Calculated properties

Ru4BeSn7 (space group Cm), middle one of the dopant pairs by r²SCAN (remark: doubtful) → energy change ΔE on forming the pair from isolated defects -0.357 eV
Mg2SeTe (space group R-3m), neutral magnesium vacancy, simulation box of 52 atoms by r²SCAN → calculated max. energy gap near EF 1.159 eV, calculated energy separation between the highest filled and lowest empty states 0.000 eV
Fr2ZnF4 (space group I4/mmm), sulfur incorporated on the fluorine sublattice (next to 1 Zn), substituted fraction x = 1/20 by r²SCAN+D3(BJ) → net magnetic moment of the simulation cell (spin only) 1 μB, largest single-site spin moment (m_max) 0.579 μB
Co7Al11Ge (space group P1), dopants close together by LDA → density of states within about 0.4 eV of the Fermi energy 0.540 states/eV per atom
InGa3S4 (space group R3m), neutral indium-on-sulfur antisite (site 2 of 4), simulation box of 32 atoms by r²SCAN+D3(BJ) → mean outward displacement of first-shell atoms from the defect site -0.037 Å, maximum host-atom displacement 0.244 Å
CuZn2Al (space group I4/mmm), (100) facet, film thickness 3.8 Å by v2-sregTM → work function φ 4.3 eV
NbRuAu (space group Cmcm) by HSE06 → calculated band gap 0.0 eV
Fe4Pd4Ni5 (space group I4/m), (100) facet, film thickness 9.4 Å by PET-OMat-S (machine-learned potential) → specific surface energy 1.9 J/m^2